Simulation summary

gas-phase reaction MoOF4 + HOSiH2OSiH2OH → Mo(OSiH2OSiH2OH)(OH)F4, second reactant: a molecular model of a pair of neighbouring silanols; surface modeled: silica by PBE0-D3(BJ)//ωB97X-D3(BJ) (ωB97X-V for some structures) (remark: not checked against measurements; a proton relay through the neighboring OH wasn't searched, and can be far lower) => activation enthalpy at 298 K (from separated reactants, singlet path) 73.4 kJ/mol
gas-phase oxidative addition MoHCp(CO)2 + NH3 → MoH2(NH2)Cp(CO)2 by PBE0-D3(BJ)//ωB97X-D3(BJ) (remark: the same calculation in ωB97M-V missed its lab check on activation energies) => activation enthalpy at 298 K (from separated reactants, singlet path) 18.7 kJ/mol
gas-phase reaction HiPr-amd → CH3CH(CH3)NC(CH3)NC(CH3)CH3 + H2, HiPr-amd: N,N'-diisopropylacetamidine by ωB97M(2)//PBE0-D3(BJ) (remark: the same calculation in ωB97M-V missed its lab check on main-group barriers) => activation enthalpy at 298 K (one step) 228.5 kJ/mol
the gas-phase reaction Hf(CH3)2Cp2 + cyclo[NHSiH2NHSiH2] → Hf(NHSiH2NHSiH2(cyclo[CHCHCHCHCH]))(CH3)2Cp, second reactant: a molecular model of a silazane ring of two Si; surface modeled: silicon nitride by ωB97M-V//ωB97X-D3(BJ) (remark: not checked against measurements; another of the model's groups binds in the highest saddle, which may lie too low; a structure keeps a stray imaginary mode; part of the path wasn't followed, so the barrier may be higher) => activation enthalpy at 298 K (from separated reactants, singlet path) 88.2 kJ/mol
HfCl4 + N2H4 → Hf(NH2NH)Cl3 + HCl (gas-phase protonolysis) by ωB97M-V//ωB97X-D3(BJ) (remark: this method missed its lab check on activation energies; the saddle lies below the separated products) => activation enthalpy at 298 K (from separated reactants, singlet path) 10.7 kJ/mol
the gas-phase reaction MoOCl4 + cyclo[OSiH2OSiH2OSiH2OSiH2] → MoO(OSiH2OSiH2OSiH2OSiH2Cl)Cl3, second reactant: a molecular model of a siloxane ring of four Si; surface modeled: silica by ωB97M-V//ωB97X-D3(BJ) (remark: not checked against measurements) => activation enthalpy at 298 K (from separated reactants, singlet path) 53.7 kJ/mol
the gas-phase reaction ZrMe4 + NH3 → ZrMe3(NH2) + CH4 by r2SCAN-D4//PBE0-D3(BJ) (remark: not checked against measurements; the barrier from the reactants' complex may be much higher) => activation enthalpy at 298 K (one step, from separated reactants) 19.6 kJ/mol
gas-phase reaction SiMe2Cl2 + HF → SiMeFCl2 + CH4 by ωB97M-V//PBE0-D3(BJ) (remark: not checked against measurements; the barrier from the reactants' complex may be much higher) => activation enthalpy at 298 K (one step, from separated reactants) 151.1 kJ/mol, Gibbs energy of activation at 298 K and 1 bar (one step, from separated reactants) 193 kJ/mol, Gibbs energy of activation at 500 K and 1 bar (one step, from separated reactants) 223 kJ/mol, Gibbs energy of activation at 700 K and 1 bar (one step, from separated reactants) 253 kJ/mol
gas-phase reaction TiBr4 + SiH4 → TiHBr3 + SiH3Br by PBE0-D3(BJ) (remark: not checked against measurements) => activation enthalpy at 298 K (one step, from separated reactants) 109.4 kJ/mol, activation entropy at 298 K and 1 bar (one step, from separated reactants) -122 J/(mol K)
gas-phase abstraction Si(CH3)3(N(CH3)2) + CH3 → Si(CH2)(CH3)2(N(CH3)2) + CH4 by PW6B95-D3(BJ)//ωB97X-D3(BJ) (remark: the same calculation in ωB97M-V missed its lab check on activation energies) => activation enthalpy at 298 K (from separated reactants, doublet path) 39.6 kJ/mol
gas-phase reaction Pb(NEt2)2 → PbH(NEt2) + EtN=CHMe by r2SCAN-D4//PBE0-D3(BJ) (remark: not checked against measurements) => activation enthalpy at 298 K (one step) 99.3 kJ/mol
gas-phase reaction Ti(NMe2)3(OMe) → TiH(NMe2)3 + HCHO by ωB97M-V//PBE0-D3(BJ) (remark: not checked against measurements) => activation enthalpy at 298 K (one step) 241.4 kJ/mol, Gibbs energy of activation at 298 K and 1 bar (one step) 250 kJ/mol, Gibbs energy of activation at 500 K and 1 bar (one step) 253 kJ/mol, Gibbs energy of activation at 700 K and 1 bar (one step) 256 kJ/mol
gas-phase reaction AlCl2(NEtMe) → AlCl2(NHMe) + C2H4 by r2SCAN-D4//PBE0-D3(BJ) (remark: not checked against measurements) => activation enthalpy at 298 K (one step) 292.5 kJ/mol
gas-phase reaction CoCp(chd) + H2 → CoH(chd) + CpH, chd: 1,3-cyclohexadiene by r2SCAN-D4//PBE0-D3(BJ) (remark: not checked against measurements; the saddle lies below the separated products; the products need a change of spin; oxidative addition wasn't searched) => activation enthalpy at 298 K (one step, from separated reactants) 184.1 kJ/mol
gas-phase oxidative-addition pathway from Ni(PF3)3 + NH3 to NiH(NH2)(PF3)3 by r2SCAN-D4//ωB97X-D3(BJ) (remark: the same calculation in ωB97M-V missed its lab check on activation energies) => activation enthalpy at 298 K (from separated reactants, triplet path) 240.1 kJ/mol
gas-phase ligand exchange via proton transfer WCl5 + HN(CH3)2 → W(N(CH3)2)Cl4 + HCl by r2SCAN-D4//ωB97X-D3(BJ) (remark: the same calculation in ωB97M-V missed its lab check on activation energies; strong spin-orbit coupling is left out) => activation enthalpy at 298 K (from separated reactants, doublet path) 6.0 kJ/mol
gas-phase reaction Al(CH3)3 + SiCl(OSiH3)3 → Al(CH3)2Cl + Si(CH3)(OSiH3)3, second reactant: a molecular model of a chloride; surface modeled: silica by PBE0-D3(BJ)//ωB97X-D3(BJ) (remark: not checked against measurements) => activation enthalpy at 298 K (from separated reactants, singlet path) 58.6 kJ/mol
the gas-phase reaction TaCl4(OEt) → TaCl4(OH) + C2H4 by PBE0-D3(BJ) (remark: not checked against measurements) => activation enthalpy at 298 K (one step) 206.6 kJ/mol, activation entropy at 298 K and 1 bar (one step) 4 J/(mol K)
gas-phase reaction Hf(CH3O)3Cp + cyclo[NHSiH2NHSiH2] → Hf(NHSiH2NHSiH2(cyclo[CHCHCHCHCH]))(CH3O)3, second reactant: a molecular model of a silazane ring of two Si; surface modeled: silicon nitride by ωB97M-V//ωB97X-D3(BJ) (remark: not checked against measurements; another of the model's groups binds in the highest saddle, which may lie too low; a structure keeps a stray imaginary mode) => activation enthalpy at 298 K (from separated reactants, singlet path) 62.7 kJ/mol
the gas-phase reaction P(OiPr)3 + H2O → P(OH)(OiPr)2 + iPrOH by CCSD(T)//PBE0-D3(BJ) (remark: not checked against measurements; the barrier from the reactants' complex may be much higher) => activation enthalpy at 298 K (one step, from separated reactants) 169.4 kJ/mol
gas-phase reaction Hhfac → CF3CCC(CF3)O + H2O, Hhfac: hexafluoroacetylacetone (enol), hfac: hexafluoroacetylacetonate by CCSD(T)//PBE0-D3(BJ) (remark: the same calculation in ωB97M-V missed its lab check on main-group barriers) => activation enthalpy at 298 K (one step) 352.4 kJ/mol
gas-phase reaction Pt(acac)2 + H2 → PtH(acac) + Hacac, acac: acetylacetonato by PBE0-D3(BJ) (remark: not checked against measurements; the saddle lies below the separated products; oxidative addition wasn't searched) => activation enthalpy at 298 K (one step, from separated reactants) 133.6 kJ/mol, activation entropy at 298 K and 1 bar (one step, from separated reactants) -81 J/(mol K)
gas-phase reaction cyclo[CH2CH2CH2CH2CH2CH2] → cyclo[CH2CH2CH2CH2CHCH] + H2 by rev-vdW-DF2//ωB97M-V (remark: the same calculation in ωB97M-V missed its lab check on main-group barriers) => activation enthalpy at 298 K (one step) 455.0 kJ/mol
gas-phase reaction AlMe2Cl + HF → AlMeFCl + CH4 by ωB97M(2)//PBE0-D3(BJ) (remark: not checked against measurements; the reactants first form a complex; the barrier from the reactants' complex may be much higher) => activation enthalpy at 298 K (one step, from separated reactants) -17.1 kJ/mol